First-principles data

- silicon dangling bond with two Si neighbors and one O neighbor, near the interface between Si(001) and HfSiO4, 0.7 Å into the Si from interface 1, the upper (001) face of Si against HfSiO4, total charge -1, reaction: Si-H + H in a bond of the channel → bare Si + H2: DFT-r2SCAN (remark: one path at one site in one model; the bonds that change differ from those named; the H2 is bound to the site; the reactants have a lower arrangement; the same calculation in HSE06 missed its lab check) Ea,fwd 0.82 eV, total-energy change from initial to final state 0.68 eV
- shorted metal-ferroelectric-metal structure of Pca2_1 Hf0.5Zr0.5O2(001) with O-terminated RuO2(100) as top and bottom electrodes, 6 cation planes thick, ordered alloy, rutile RuO2 strained to fit the film, abrupt single-domain model, polarization counted from cubic fluorite: r2SCAN+rVV10 (remark: not checked against measurements) lower principal value of the electrode's lattice-mismatch strain when fitted to the film (positive if stretched) -4.0 %, principal strain ε_max of the electrode constrained to the film lattice (negative if compressive) -1.3 %
- cubic Ta in Im-3m, randomly distributed Ag_Ta substitutional defects, defect-to-lattice-site ratio 3.0:100: DFT-PBEsol d_min(Ag–Ag) 2.83 Å, d_min(Ag–Ta) 2.84 Å, d_min(Ta–Ta) 2.77 Å
- non-crystalline Ga-Zn oxide of metal composition Ga:Zn = 1:2, Zn atom (bonded to 5 O at 1.96 to 2.42 Å), defect-free quenched configuration #7: HSE06 on r2SCAN geometries (remark: such values missed their lab check; a learned potential made the glass) C_Q (e²qQ/h) of ⁶⁷Zn -14.6 MHz
- amorphous In-Zn oxide (In:Zn = 1:5), O atom (bonded to 4 Zn; 3.33 Å from the defect) (the higher in coupling of 2 such) at an O vacancy (charge 0; the missing O was bonded to 1 In and 3 Zn; nearest metals Zn at 1.7 Å, Zn at 1.7 Å, Zn at 1.7 Å, In at 2.5 Å and In at 3.4 Å): LAK on r2SCAN geometries (remark: such values missed their lab check; a learned potential made the glass; the sign means little, as η is near 1) C_Q(¹⁷O) 1.65 MHz
- Co(tmeda)Cl2* + B* -> Co(tmeda)Cl* + BCl* on the (0001) surface of cobalt, tmeda: tetramethylethylenediamine: harmonic transition-state theory on optB88-vdW//rev-vdW-DF2 (remark: the same calculation in rev-vdW-DF2 missed its lab check on barriers; a bond is so stretched that an adsorbate may be little more than its pieces; the path may not begin at the reactant's pose; only an estimate, as no saddle converged; further bonds break past the saddle) lg(kf/s⁻¹) at 200 °C, site-normalised, unit coverages 2.8, lg(kf/s⁻¹) at 300 °C, site-normalised, unit coverages 4.6, lg(kf/s⁻¹) at 400 °C, site-normalised, unit coverages 5.9
- 4H-SiC(000-1) with one H on each top C atom, after adsorbing 6.1 O per nm², reaction 1/2 O2(g) → O(surface), cell area 0.98 nm²: rev-vdW-DF2//r2SCAN+rVV10 (remark: r2SCAN+rVV10 missed its lab check on metals; a rebuilt layer, which a real surface needn't reach; on the hexagonally stacked one of this polytype's two terraces; this coverage is unstable against its neighbours, or a lower structure was missed) cumulative average reaction energy up to this coverage, starting from zero -2.35 eV, mean ΔE_rxn from 2.0 nm⁻² up to this coverage -2.46 eV
- clean (111) surface of rhodium, loss peak (mostly the O-C stretch of CH3 bonded to O) in the infrared difference spectrum (after less before, reacting groups only, field normal to the surface, 20 cm-1 line width) of the step OMe* + H* → MeOH (earlier: MeOH dissociates at a bond to H), simulation cell of 1.0 nm²: r2SCAN+rVV10 (remark: not checked against measurements; the product may have lower forms) per-cell reduction in infrared intensity IIR, from peak height as a single-line equivalent 58 km/mol
- (111) face of bare aluminum, ordered monolayer of the phosphonic acid C12H24F3O3P (R-PO(OH)2 → RPO3H* + ½ H2, R = 12,12,12-trifluorododecyl), grafting density 4.15 molecules/nm², 2 per simulation cell: rev-vdW-DF2 (remark: this kind of calculation missed its lab check; such tilts were far too large) average tilt of the tails away from the perpendicular to the surface 41.5 degrees
- surface reaction SiHCl3* → SiHCl2* + Cl* on silicon-terminated NiSi2(111) precovered with 1.7 PF3/nm², A = 1.15 nm²: harmonic transition-state theory on rev-vdW-DF2 (remark: this method missed its lab check on clean surfaces' barriers; DFT didn't follow the whole path) log10 of the forward rate constant in s⁻¹ at 200 °C 7.5, log10 of the forward rate constant in s⁻¹ at 300 °C 8.4, log10 of the forward rate constant in s⁻¹ at 400 °C 9.0, base-10 logarithm of the reaction probability per incident gas molecule at 300 °C, if not blocked by the layer -4.1
- adsorbate-free, TiO2-terminated (001) slab of tetragonal SrTiO3, etch step PF3(g) → F (on 1 Ti) + PF2 (on 1 O and 1 Ti) (PF3 breaking its P-F bond), cell area 1.21 nm²: ωB97M-V//r2SCAN+rVV10 (remark: not checked against measurements) energy barrier from the adsorbed state 0.03 eV, transition state energy with respect to the separated reactants -0.62 eV, reverse barrier 1.63 eV, overall activation barrier (maximum energy increase from any state to a subsequent one) 0.03 eV
- boron-assisted abstraction IrCl3* + B* → IrCl2* + BCl* on Ir(111) precovered with 21.3 B per nm², A = 1.03 nm²: r2SCAN+rVV10//rev-vdW-DF2 (remark: the same calculation in rev-vdW-DF2 missed its lab check on clean surfaces' barriers; the saddle has no imaginary mode on a rigid slab; the surface itself rearranges; the layer rearranges into a higher form than its reference, and a lower one may exist; the search may have missed a lower arrangement of the layer; the barrier may be too low, as DFT didn't follow the whole path; the clean surface's value is doubtful) change in transition-state energy from the clean surface, with both energies relative to the gas -0.61 eV
- single F-for-O substitution in an amorphous oxide with cation composition In:Ga:Zn = 5:1:3, O site originally coordinated by Zn (2.10 Å) and three In (2.10, 2.12 and 2.33 Å): HISS (remark: a learned potential made the glass; not checked against measurements; one site in one model) Fermi level, counted upwards from the conduction band minimum, at which the ion takes two electrons and parts into a neutral O vacancy and a distant ion (charge +1) 0.35 eV
- wurtzite AlN in P63mc, Ge on Al's site next to Mg on Al's site, in its lowest form at each charge: DD-r2SCAN (remark: not checked against measurements) P_min (q = +1, EF at VBM), lowest principal value of the elastic dipole tensor Pij (P > 0 for expansion) 5.9 eV, elastic dipole P_mid (intermediate eigenvalue, positive for outward expansion of the crystal), charge +1, EF = VBM 6.2 eV, highest principal component of the elastic dipole tensor, P_max (charge state +1, Fermi level at the valence band maximum, positive for expansion of the host) 11.0 eV
- the aqueous cleavage of the Si-Si bond of SiF3-SiH2OH (a cluster model of silicon) by OH⁻, 3 further explicit waters, etchant at 1 mol/L, associative path: DLPNO-CCSD(T)/CBS//B3LYP-D4 plus ωB97M-V/SMD solvation (remark: this method missed its lab check) Gibbs free energy of association of the separated reactants into the reactant complex at 25 °C -27.5 kJ/mol, activation free energy ΔG‡ from the isolated reactants to TS1 at 25 °C (H transfer with formation of the Si-O bond) -3.9 kJ/mol, Gibbs free energy of the first intermediate (adduct) relative to the separated reactants at 25 °C -74.0 kJ/mol, Gibbs energy of the second transition state relative to the separated reactants (Si-O forms, Si-Si breaks and H transfer, 25 °C) 34.7 kJ/mol, ΔG(IM2) relative to isolated reactants (bond cleaved, new group on central atom, T = 25 °C) -15.4 kJ/mol, free energy of the third transition state (3 hydrogen transfers) relative to the isolated reactants at 25 °C 8.1 kJ/mol
- single Cu adatom on 1L-WS2: r2SCAN+rVV10 (remark: this method missed its lab check on metal adatoms) ΔE_ads from the free atom (negative = exothermic) -1.448 eV
- bare (10-10)-oriented β-Si3N4 surface, S atom (bonded to H and C, and to Si of the surface) of intact adsorbed EtSH, 0.76 nm⁻² coverage: HSE06 ΔSCF on r2SCAN+rVV10 geometries (remark: not checked against measurements) S 2p3/2 XPS chemical shift with respect to gaseous ethanethiol (S bonded to H and C) 2.11 eV
- V_O in amorphous Al-Sn-Zn-O (Al:Sn:Zn = 1:2:4 at. ratio), site-averaged value: DFT-HSE06 (remark: a learned potential made the glass; not checked against measurements) minimum single-hop barrier for vacancy migration, q = +2 0.65 eV
- α-Al2O3 in R-3c, Co substitutional on Al (Co_Al), charge -2, spin 1, about C3 symmetry, nucleus: O with 3 Al at 1.78 to 1.90 Å and 1 Co at 2.18 Å, 2.18 Å from the atom with the most spin, mean of 3 alike: r2SCAN on HSE06 geometries ¹⁷O nuclear quadrupole coupling e²Qq/h 2.47 MHz, atomic spin population (Voronoi partitioning) 0.027 electrons
- cubic C in Fd-3m, vacancy-Mg pair (V_C–Mg_C), lowest formation energy configuration for each q: DFT-HSE06 (remark: the spin is unsure) defect level E(0/-1) − Ev, hydrostatic strain with ΔV/V₀ = -1.5% 2.360 eV, defect level E(0/-1) − Ev, hydrostatic strain with ΔV/V₀ = +1.5% 2.353 eV, defect level (0/-1) above Ev with -2% biaxial strain in the (001) plane, in the energetically preferred orientation 2.045 eV, defect level (0/-1) above Ev with +2% biaxial strain in the (001) plane, in the energetically preferred orientation 1.948 eV, ε(0/-1) − E_VBM for the lowest-energy orientation under [110] uniaxial stress at -1% strain 2.277 eV, ε(0/-1) − E_VBM for the lowest-energy orientation under [110] uniaxial stress at +1% strain 2.201 eV
- tetragonal MoSi2 in I4/mmm, oxygen trapped by the silicon vacancy, O with 2 Si and 1 Mo neighbors: DFT-r2SCAN (remark: rough, from a coarse k-mesh) trace of the relaxation volume tensor 1.6 Å3
- Ag adatom on Ni(100): RPBE (remark: the same calculation in r2SCAN+rVV10 missed its lab check on barriers) minimum activation energy for surface diffusion by hopping 0.317 eV
- RuTi in Pm-3m, Rh migration by the vacancy mechanism, starting from Rh on Ti's site and a vacancy of Ti, whose lowest pair has Rh moved to Ru's site: DFT-r2SCAN (remark: not checked against measurements; the host rearranges differently round the pair and the lone vacancy) solute–vacancy binding energy (positive = attractive) 0.05 eV
- V adatom on Pt(111): DFT-PBEsol (remark: the same calculation in r2SCAN+rVV10 missed its lab check on metal adatoms; functionals disagree on its spin) ΔE_ads from the free atom (negative = exothermic) -5.937 eV